formula & space group & system & functional & remark & result \\
\hline
baddeleyite (ZrO$_2$) & - & Ge$_{Zr}$–F$_{O}$ pair, charge 0, spin 1/2, on the O site with 3 Zr at a mean 2.09 Å, about C1 symmetry, nucleus: F with 2 Zr at 2.10 to 2.22 Å, part of the defect, 2.48 Å from the atom with the most spin & r2SCAN on HSE06 geometries & this charge is never the stable one & net spin on the atom (in its Voronoi cell) 0.040 electrons \\
Si & - & Co$_{i}$–Ga$_{Si}$ pair, charge 0, spin 1, about C3v symmetry, nucleus: Si with 4 Si at 2.35 to 2.36 Å, 4.52 Å from the atom with the most spin, mean of 3 alike & r2SCAN on HSE06 geometries & - & net spin on the atom (in its Voronoi cell) 0.007 electrons \\
zinc-blende GaP & F-43m & N on P's site next to S on P's site, charge 0, spin 1/2, about Cs symmetry, nucleus: Ga with 4 P at 2.36 to 2.37 Å, 7.33 Å from the atom with the most spin & DD-PBE0 on HSE06 geometries & this charge is never the stable one & net spin on the atom (in its Voronoi cell) 0.014 electrons \\
3C-SiC & F-43m & Si on C's site, 3C polytype, charge +1, spin 1/2, about Cs symmetry, nucleus: Si with 3 C at 1.85 Å and 1 Si at 2.24 Å, 2.24 Å from the atom with the most spin & HSE06 hybrid DFT & - & net spin on the atom (in its Voronoi cell) 0.144 electrons; net s spin on the atom (in its PAW sphere) 0.002 electrons; net p spin on the atom (in its PAW sphere) 0.066 electrons; net d spin on the atom (in its PAW sphere) 0.018 electrons \\
diamond-cubic Ge & Fd-3m & Fe on Ge's site, at the measured lattice, charge -2, spin 2, about D2d symmetry, nucleus: Ge with 4 Ge at 2.44 to 2.45 Å, 6.18 Å from the atom with the most spin, mean of 8 alike & DD-PBE0 on HSE06 geometries & - & net spin on the atom (in its Voronoi cell) 0.015 electrons \\
monoclinic HfO2 & P21/c & Sr on Hf's site, charge -1, spin 1/2, about C1 symmetry, nucleus: Hf with 7 O at 2.04 to 2.23 Å, 6.77 Å from the atom with the most spin & HSE06 hybrid DFT & this charge is never the stable one & net spin on the atom (in its Voronoi cell) 0.000 electrons \\
rutile SnO2 & P42/mnm & Cd on Sn's site, charge 0, spin 1, about D2h symmetry, nucleus: Sn with 6 O at 2.06 Å, 3.72 Å from the atom with the most spin, mean of 4 alike & r2SCAN on HSE06 geometries & - & net spin on the atom (in its Voronoi cell) -0.001 electrons \\
HfZrO4 & Pc & C on O's site next to Y on Hf's site, polar orthorhombic phase, Hf and Zr in alternate (001) planes, charge 0, spin 1/2, on the O site with 2 Hf and 2 Zr at a mean 2.19 Å, about C1 symmetry, nucleus: Y with 7 O at 2.16 to 3.02 Å and 1 C at 2.61 Å, part of the defect, 2.61 Å from the atom with the most spin & r2SCAN on HSE06 geometries & this charge is never the stable one & net spin on the atom (in its Voronoi cell) 0.026 electrons \\
cubic Y$_2$O$_3$ & Ia$\bar{3}$, no. 206 & Al$_{Y}$ center, charge +1, spin 1/2, on the Y site with 6 O at a mean 2.28 Å, about C1 symmetry, nucleus: Y with 6 O at 2.23 to 2.40 Å, 2.34 Å from the atom with the most spin & PBEsol on HSE06 geometries & - & net spin on the atom (in its Voronoi cell) -0.005 electrons \\
quartz (SiO$_2$) & P3$_2$21, no. 154 & Zr$_{Si}$–B$_{Si}$ pair, charge 0, spin 1/2, about C1 symmetry, nucleus: Si with 4 O at 1.61 to 1.63 Å, 3.9 Å from the atom with the most spin & r2SCAN on HSE06 geometries & - & net spin on the atom (in its Voronoi cell) -0.001 electrons \\
zinc-blende SiGe & - & Cd$_{Si}$ center, an ordered alloy, charge 0, spin 1, about C3v symmetry, nucleus: Si with 4 Ge at 2.38 to 2.41 Å, 2.38 Å from the atom with the most spin, mean of 6 alike & r2SCAN on HSE06 geometries & the ground state is unsure; probably depends on the cell's size & net spin on the atom (in its Voronoi cell) 0.031 electrons \\
hexagonal La$_2$O$_3$ & P$\bar{3}$m1, no. 164 & Y$_{La}$–Sr$_{La}$ pair, charge 0, spin 1/2, about C1 symmetry, nucleus: La with 7 O at 2.36 to 2.73 Å, 2.66 Å from the atom with the most spin & HSE06 hybrid DFT & a lower, rearranged state exists & net spin on the atom (in its Voronoi cell) -0.007 electrons; net p spin on the atom (in its PAW sphere) -0.001 electrons; net d spin on the atom (in its PAW sphere) -0.003 electrons; net f spin on the atom (in its PAW sphere) -0.001 electrons \\
AlN & - & Zr$_{Al}$–Ti$_{Al}$ pair, charge +1, spin 1/2, about Cs symmetry, nucleus: Ti with 4 N at 1.94 to 2.07 Å, part of the defect and with the most spin & DD-PBE0 on HSE06 geometries & - & net spin on the atom (in its Voronoi cell) 0.801 electrons \\
GaN & - & Nb$_{Ga}$ center, charge +1, spin 1/2, about C1 symmetry, nucleus: Nb with 4 N at 1.98 to 2.05 Å, part of the defect and with the most spin & PBEsol on HSE06 geometries & - & net spin on the atom (in its Voronoi cell) 0.681 electrons \\
HfSiO4 & I41/amd & Si on Hf's site next to a vacancy of O, charge +1, spin 1/2, about Cs symmetry, nucleus: Si with 5 O at 1.69 to 1.98 Å and 1 Si at 2.54 Å, part of the defect, 4.28 Å from the atom with the most spin & r2SCAN on HSE06 geometries & this charge is never the stable one & net spin on the atom (in its Voronoi cell) 0.008 electrons \\
cubic diamond (C) & - & Re$_{C}$ center, charge +1, spin 1, about Td symmetry, nucleus: C with 4 C at 1.53 to 1.55 Å, 4.38 Å from the atom with the most spin, mean of 12 alike & r2SCAN on HSE06 geometries & - & net spin on the atom (in its Voronoi cell) 0.000 electrons \\